When the band of the antisymmetric Hf-O stretch of OH bonded to two Hf (mixed with the bend of OH bonded to two Hf; one mode per cell) at the reacting site after the step O-H* + (O)2HfCl2* → (O)3HfCl* + HCl (earlier: HfCl4 binds at O-H and loses Cl as HCl, then the grafted group loses Cl as HCl to another O-H; one surface proton had also moved) on hydroxylated monoclinic HfO2(001), with 7.6 bridging OH per nm² (1.1 nm² cell) is calculated with r2SCAN+rVV10 (remark: the product may have lower forms; less sure, as it couples to atoms that were held), the share of the named motion in the band is 42 %.